formula; symmetry; case; theory; remark; result
Cu_1 on Ni(100); -; -; RPBE; -; "closest Ni separation at the diffusion saddle point (lowest-barrier hop) 2.34 Å; zTS − z_top(clean) for the lowest-barrier hop 1.91 Å; Bader charge at the transition state for the most favourable hop 0.05 e; magnitude of the adatom's Hirshfeld spin moment at the transition state of the lowest-barrier hop 0.03 Bohr magnetons"
N₂H₄* on Ru(0001) at an EtCp precoverage of 1.3 nm⁻²; -; 1.59 nm² cell; rev-vdW-DF2; -; "net atoms-in-molecules (AIM) charge of the adsorbate 0.13 e; ΔΦ_ads -0.58 eV; ω_max of the adsorbate (harmonic) 3348 1/cm"
atomic O adsorbed on hydroxylated monoclinic ZrO₂(1̄11), with 4.5 bridging OH per nm²; -; coverage 0.75 per nm²; r2SCAN+rVV10; a bond of the surface opens; "shortest O(adsorbate)-Zr(surface) bond length 2.19 Å; d(O_ads–O_surf), shortest 1.48 Å"
CoSi2; Fm-3m; free-standing 2.45 nm thick (111) film, 24 atomic layers, both faces Si-terminated and cut 0.77 Å above the next Co layer; r2SCAN; not checked against measurements; "excess energy with respect to bulk at 0 K 0.108 eV/atom; surface excess energy based on nominal area at 0 K 1.70 J/m2"
cobalt; P6₃/mmc; Ge replacing Co at the 1/3⟨11-20⟩(0001) edge dislocation, Burgers vector 1/3⟨11-20⟩, line along ⟨1-100⟩, glide plane (0001), one defect per 8.7 Å of line; RPBE; the same calculation in r2SCAN missed its lab check in other metals; defect–dislocation binding energy, positive for attraction 0.14 eV
the gas-phase reaction Lu(OEt)3 → LuH(OEt)2 + MeCHO; -; -; ωB97M-V//PBE0-D3(BJ); "not checked against measurements; the saddle lies below the separated products"; "one-step enthalpy of the transition state relative to the reactants at 298 K 125.4 kJ/mol; ΔG^‡ for one step at 298 K, 1 bar 132 kJ/mol; ΔG^‡ for one step at 500 K, 1 bar 136 kJ/mol; ΔG^‡ for one step at 700 K, 1 bar 139 kJ/mol"
water attack facilitated by NH₃(aq) on the SiN_x model cluster Si(NH₂)₂(OH)-NHSiH₃ with rupture of the Si–N bond; -; 3 further explicit waters, etchant at 1 mol/L, associative path; ωB97M-V/SMD//B3LYP-D4; this method missed its lab check; "ΔE_elec of the reactant complex vs. separated reactants -37.6 kJ/mol; electronic energy of the first transition structure (Si–O formation accompanied by H transfer) measured from the reactants at infinite separation -13.3 kJ/mol; relative electronic energy of the first intermediate (adduct, separated reactants = 0) -28.9 kJ/mol; electronic energy of the second saddle point (H transfer) relative to the separated-reactant asymptote -19.8 kJ/mol; ΔEel(separated reactants → adduct IM2) -75.0 kJ/mol; electronic energy of TS3 (H transfer) relative to the separated reactants -27.1 kJ/mol"
IrAl; Pm-3m; randomly placed interstitial H atoms, 2.8 per 100 lattice sites; LDA on PBEsol geometries; -; N(EF) 0.28 states/(eV atom)
α-cristobalite SiO2(101) with 4.9 single silanols per nm²; -; "reaction O-ZrCl3* + H → O-ZrCl2* + HCl (ligand's removal by a hydrogen atom; following O-H* + ZrCl4 → O-ZrCl3* + HCl; the grafted Zr is bonded to one O and one OH of the surface), 1.63 nm² cell"; r2SCAN+rVV10; not checked against measurements; "overall reaction energy ΔE (isolated reactants → isolated products) 0.45 eV; reaction energy from isolated reactants to adsorbed products (before desorption) -0.14 eV; energy required to desorb the gaseous product 0.59 eV"
H interstitial in amorphous In-Zn-O (In:Zn = 2:1); -; 168-atom sample no. 4; HISS + transition-state theory with r2SCAN prefactors; "a learned potential made the glass; the activation energy is too high, to judge by measurements"; "activation energy of the defect's diffusivity at charge +1, 100 to 400 °C 1.30 eV; lg(D0 / cm² s⁻¹), charge state +1, Arrhenius fit over 100–400 °C -2.1"
HfO₂(1̄11) (monoclinic, clean surface); -; one impact of a neutral 15 eV Ar atom, incident along the normal, aimed at a point 0.1 Å from the middle of the widest gap between the top atoms, on a line that passes 0.30 Å from O 2.0 Å below the top and 1.78 Å from Hf 1.5 Å below the top, slab at 0 K, depths below the host's highest atom, negative above it; r2SCAN molecular dynamics; one trajectory, not a mean; "shortest projectile–atom distance in the 50.9 fs snapshot 1.97 Å; shortest projectile–atom distance in the 69.4 fs snapshot 2.31 Å; shortest projectile–atom distance in the 82 fs snapshot 2.42 Å; shortest projectile–atom distance in the 93.4 fs snapshot 2.74 Å; shortest projectile–atom distance in the 104.3 fs snapshot 3.12 Å; shortest projectile–atom distance in the 115.1 fs snapshot 3.49 Å"
third intermediate in the aqueous cleavage of the Si-N bond of Si(NH2)3-NHSiF3 (a cluster model of silicon nitride) by HF; -; "3 further explicit waters, etchant at 1 mol/L, associative path; at this point: adduct"; ωB97M-V/SMD//B3LYP-D4; -; "WBI of the Si–N bond to the leaving group 0.57; IAO atomic charge at the Si centre 1.77 e; IAO partial charge of the leaving nitrogen atom -1.21 e"
TiI₄ adsorption on OH- and H-covered Si(100)-2×1, one OH and one H per dimer, all OH on the same side of the row; -; coverage 0.85 per nm², intact; r2SCAN+rVV10; -; "shortest Ti(adsorbate)-O(surface) bond length 2.20 Å; length of the shortest O-H···I H-bond, measured from the surface H atom to the acceptor 2.84 Å; largest change in iodine-titanium bond length on adsorption 0.075 Å"
h-boron nitride; P6₃/mmc; W(B); r2SCAN+rVV10 with HSE06 band edges; -; upper limit of the stable charge-state range 2 e
cubic diamond (carbon); -; Hf(C); r2SCAN; -; "number of singly occupied orbitals in the +1 charge state 1; number of singly occupied orbitals in the 0 charge state 0.0; number of singly occupied orbitals in the -1 charge state 1; Hf site-projected magnetic moment inside the PAW augmentation sphere, defect charge +1 0.28 Bohr magnetons; Hf site-projected magnetic moment inside the PAW augmentation sphere, defect charge -1 0.46 Bohr magnetons"
TiN with an amorphous structure; -; melt-quenched, atoms at rest; r2SCAN + Kubo-Greenwood on PBEsol geometries; "this method missed its lab check on glasses; one sample is partly crystalline; a learned potential made the glass"; ρ_res 253 μΩ-cm
La-substituted wurtzite Al₀.₇₅Sc₀.₂₅N (16.7% cation-site substitution); -; stress-free, one quasi-random Al28Sc12La8N48 cell; r2SCAN+rVV10; this method missed its lab check; thickness-mode electromechanical coupling coefficient kt² 11.5 %
a-Al₂O₃ with an OH site density of 7.2 sites/nm²; -; "reaction [C2H3O2]* + AlMe3 → Me* + [C2H3O2]AlMe2* (AlMe3 = trimethylaluminium) at a full inhibitor layer of acetic acid (bound by AcOH + OH* → C2H3O2* + H2O; 5.4 per nm²), less one molecule per cell,, 1.11 nm² cell"; rev-vdW-DF2//r2SCAN+rVV10; "not checked against measurements; one patch of a glass that a learned potential made; the reference layer relaxed to a lower form; the slab has a lower form"; "ETS − E(separated reactants) 0.55 eV; ΔE‡ (from the adsorbed state) 1.80 eV"
Cu substituting for Al at the coincidence interface of Al-terminated θ-CuAl2(001) with TiN(001); -; one antisite atom per 0.72 nm², matched at 1:4 surface cells, rotated by 0°, TiN strained by 0.3% and 0.3%; r2SCAN; "this method missed its lab check; an idealized interface, with no sites tried inside the TiN"; "per-antisite change in the ideal work of separation (Rice–Wang), CuAl₂ fracture surface, negative if embrittling 0.17 eV; change in the ideal work of separation per unit area, antisite on the CuAl₂ fracture surface 0.04 J/m2"
TaN(001)/m-HfO₂(001)/TaN(001) MIM structure; -; "N atom (bonded to 1 Hf at 2.20 Å and 5 Ta at 2.25 to 2.40 Å; in the electrode's outer plane) in a stack"; r2SCAN; "one small model of the interface; the stack has a lower, rebuilt form"; Bader partial charge q of nitrogen (ground state) -1.80 e
platinum dialuminide; Fm3̄m; nitrogen displaced off-center from the platinum lattice site; RPBE + defect scattering theory; not checked against measurements; residual resistivity per atomic percent in the dilute limit 14.0 μΩ cm per at.%
InGaZnO₄ (amorphous, 6.9 surface OH per nm²); -; "surface O atom (bonded to H and Ga, and to Ga of the adsorbate; 0.3 Å below the adsorbate-free surface's top heavy atom) beside the adsorbed product of the step O-H* + O-GaMe2* → (O)2GaMe* + CH4 (earlier: GaMe3 binds at O-H and loses Me as CH4), coverage 0.86 per nm²"; HSE06 ΔSCF on r2SCAN+rVV10 geometries; "its lab check passed, but had no case like this; one small patch, and a learned potential made the glass; the surface is metastable, as it has a lower form; the product may have lower forms"; "O 1s binding energy (referenced to the vacuum level of the adsorbate-free surface, calibrated to one measured line) 537.74 eV; O 1s BE shift from the substrate signal 3.20 eV"
Al; Fm-3m; Ta on Al's site; LAK + defect scattering theory; -; residual resistivity per atomic percent in the dilute limit 7.85 μΩ cm per at.%
the aqueous conversion of [Cu(NO3)2(H2O)2]⁻ (tetrahedral, singlet, ligand bound by 2 O) to [Cu(NO3)2(H2O)]⁻ (T-shaped, singlet, ligand bound by 2 O); -; "balanced by liquid water; ligand, in any protonation state: nitrate"; ωB97M-V/SMD//B3LYP-D4 with no outer waters; not checked against measurements; standard Gibbs energy change at 25 °C -6.3 kJ/mol
CH₂C(C)CH* → CH₂CC* + CH* on Al-terminated RuAl(100); -; -; r2SCAN+rVV10//rev-vdW-DF2; not checked against measurements; ΔE_rxn (species adsorbed separately) 0.22 eV
gaseous Rh(OH)2⁻; -; triplet, anion of: dihydroxorhodium; ωB97X-D3(BJ); -; "r(Rh-O) (center to ligand) 1.972 Å; θ(O–Rh–O) 179 °"
OH⁻-mediated Si–N bond breaking in the Si(NH₂)₂F-NHSiH₃ cluster model of silicon nitride in water; -; 1 further explicit water, etchant at 1 mol/L, associative path; ωB97M-V/SMD//B3LYP-D4; "this method missed its lab check; with so few waters the separated reactants lie too high, so the etchant seems too reactive; ωB97M-V's Si-N barriers are far below those from measured etch rates"; "gas-phase ΔEel part of the activation Gibbs energy at 25 °C 104.5 kJ/mol; implicit-solvent correction to the activation free energy at 25 °C -60.9 kJ/mol; zero-point correction to the Gibbs free energy barrier at 25 °C -1.3 kJ/mol; thermal correction to ΔH‡ at 25 °C (ZPE not included) -0.5 kJ/mol; entropy correction (-TΔS) to the Gibbs activation energy at 25 °C 0.5 kJ/mol"
elementary step CH₃OH* → CH₃* + OH* over Rh(111) in the presence of 9.9 preadsorbed CO species per nm²; -; 1.01 nm² cell; harmonic transition-state theory on optB88-vdW//rev-vdW-DF2; "the same calculation in rev-vdW-DF2 missed its lab check on clean surfaces' barriers; the barrier may be too high, as the path starts above the reactants' lowest state"; "lg(k_fwd/s⁻¹) at 200 °C -7.5; lg(k_fwd/s⁻¹) at 300 °C -3.8; lg(k_fwd/s⁻¹) at 400 °C -1.2; log10 of the backward rate constant in site⁻¹ s⁻¹ at 300 °C and unit coverages 1.0; log10 of the reactive sticking coefficient at 300 °C, neglecting site blocking by the layer -14.6"
gaseous HfClBr⁺; -; doublet, cation of: bromochlorohafnium; ωB97X-D3(BJ); -; "d(Hf–Cl) 2.238 Å; d(Hf–Br) 2.377 Å; bromine–hafnium–chlorine angle 111 °"
clean (101) face of anatase-phase TiO₂; -; etch step Br2(g) → Br (on 1 O) + Br (on 1 Ti) (Br2 breaking its Br-Br bond), 1.16 nm² cell; rev-vdW-DF2//r2SCAN+rVV10; not checked against measurements; "adsorption energy ΔE_ads of the unreacted species (more negative = more strongly bound) -0.45 eV; ΔE_rxn from isolated reactants to product 0.35 eV"
wz-Al₀.₇₅Sc₀.₂₅N with Si and compensating vacancies on 6.25% and 2.08% of the cation lattice sites, respectively; -; (0001) film at -2% biaxial strain, one quasi-random Al32Sc12Si3N48 cell; PBEsol; the same calculation in r2SCAN+rVV10 missed its lab check; "high-frequency dielectric constant perpendicular to the c axis 5.19; electronic contribution-only relative permittivity ε∞,33, 3 ∥ c 5.47"
a free-standing (0001) film of 7 cation layers cut from α (corundum, R-3c) Al2O3; -; indexed on a 4.8 × 4.8 × 13.0 Å cell, 2×2 cell, bare, doped with 1 Y for Al per 78 Å² cell, dopants in the middle layers; PBEsol on r2SCAN+rVV10 geometries; not checked against measurements; "solution energy (taking up bixbyite Y2O3 and giving off corundum) 2.514 eV per Y; absolute change on doping in the vacuum-level difference between the two faces 0.36 eV"